Computed values

We ran PBEsol on a (110)-oriented Sc16MnAl47 surface in I4/mmm and found that its surface energy is 1.51 J/m2.
We ran r2SCAN+rVV10 on a (311)-oriented Zr6Ru7Al16 surface in Fm-3m and found that its surface energy is 2.26 J/m2.
When a (101)-oriented ordered Cs0.125Rb0.875Na2SbSe4 surface in I-42m is calculated with r²SCAN (remark: may be polar), the surface energy is 0.36 J/m2.
We ran r²SCAN on the (100) surface of Gd8Al7SbO24 in P-1 and found that its surface energy is 1.17 J/m2.